DFT results

compound	symmetry	case	theory	remark	result	experiment
orthorhombic Ag₈Au₂Sn₂BiSb₃	Fmm2, No. 42	-	r2SCAN	-	DOS within ~0.4 eV of E_F 0.334 states/eV per atom; excess enthalpy over a mechanical mixture of P4̄m2 Ag₄AuSnSb₂ and P4̄m2 Ag₄AuSnBi₂ 0.330 meV atom⁻¹	-
rhombohedral Zn₇S₆Te	R3m, No. 160	neutral point defect V_S (site 3 of 6), simulation box of 42 atoms	HSE06	-	theoretical largest eigenvalue gap in the neighborhood of the Fermi level 0.920 eV; theoretical E_LUMO − E_HOMO 0.920 eV	-
cubic Ca₂AuGa(110) surface	Fm3̄m, No. 225	film 10.2 angstroms in thickness	HSE06	doubtful: it includes the strain energy of another functional's geometry	surface energy per unit area 0.65 J/m2	-
tetragonal CuAg₂InTiSe₄	P4̄2m, No. 111	-	WC	-	electron band mass 0.72 mₑ	-
orthorhombic YWO₄(010) surface	Cmmm, No. 65	film 10.3 angstroms in thickness	LDA	doubtful: it includes the strain energy of another functional's geometry	surface energy per unit area 0.87 J/m2	-
orthorhombic Pb₂SnS₃(001) surface	Immm, No. 71	film 12.4 angstroms in thickness	HSE12s	-	theoretical band gap 1.25 eV	-
SrPt2GaGe	P4/nmm	(100) surface, 4.3 Å film	PBEsol	doubtful	DOS within ~0.2 eV of E_F 0.431 states/eV per atom	-
orthorhombic MnFe₄	Fmmm, No. 69	-	PBEsol	-	cell volume per atom 10.8 Å3/atom	-
monoclinic TaNb₁₁	P2/m, No. 10	-	HSE06	-	theoretical band gap 0.00 eV	-
tetragonal triuranium silicide(101) surface	-	film 4.8 angstroms in thickness	r2SCAN+SOC	-	DOS within ~0.2 eV of E_F 2.368 states/eV per atom	-
LaPtGe3	P2/m	(100) surface, 8.5 Å film	HISS	-	DOS within ~0.2 eV of E_F 0.338 states/eV per atom	-
rhombohedral KLaSSe	R3m, No. 160	-	r2SCAN	-	theoretical lowest direct bandgap 3.071 eV	-
tetragonal IrCo₄Al₅(101) surface	P4/mmm, No. 123	film 11.2 angstroms in thickness	PBEsol	-	electron work function 4.17 eV	-
tetragonal PdNi₂Zn₃(110) surface	P4/mmm, No. 123	film 7.8 angstroms in thickness	HSE06	doubtful	DOS within ~0.2 eV of E_F 0.385 states/eV per atom	-
ScCu2Si2	I4/mmm	Ti substituting for Sc, 1 in 5	r2SCAN	-	ΔE_sub 1.27 eV	-
CoCrP2	P21/m	-	SevenNet-l3i5 (machine-learned potential)	-	modulus of rigidity (Hill average) 82.04 GPa; aggregate Young's modulus Y (VRH) 214.3 GPa; ν (Hill average) 0.306	-
hexagonal Pt₂Zn₃Sn₂	P6₃/mmc, No. 194	point defect Al_Zn (9-fold site), on 1 of 18 sublattice sites	r2SCAN+SOC	-	DOS within ~0.4 eV of E_F 0.246 states/eV per atom	-
rhombohedral Sn₂PtSe₆	R3̄, No. 148	2D sheet, 2-layer-thick film	HSE06	-	electron band mass 0.67 mₑ	-
2H-molybdenum disulfide	P6₃/mmc, No. 194	-	r2SCAN+D3(BJ)	-	unit-cell parameter a 3.169 Å; cell parameter along the c axis 12.34 Å	a = 3.16 Å (bulk)
trigonal Rb₂AgRhCl₆(101̄0) surface	P3̄m1, No. 164	film 12.0 angstroms in thickness	LDA	-	theoretical lowest direct bandgap 1.365 eV	-
Nb5Al3	I4/mcm	(101) surface, 9.1 Å film	r2SCAN	-	nearest-neighbor distance averaged over all atoms 2.675 Å; film thickness (nucleus to nucleus) 7.411 Å; closest atom–atom distance 2.511 Å	-
monoclinic Ga₃Al₃P₄As₂	Cm, No. 8	neutral point defect Ga_As (site 2 of 2), 36-atom cell, chemical potentials of the pure elements	r2SCAN	-	E_f 3.02 eV	-
monoclinic La₂AgF₈(010) surface	C2/m, No. 12	film 16.9 angstroms in thickness	WC	-	electron work function 6.05 eV	-
monoclinic Ti₃V₂N₄	C2/m, No. 12	-	r2SCAN+D3(BJ)-ATM	-	formation energy -1.67 eV per atom	-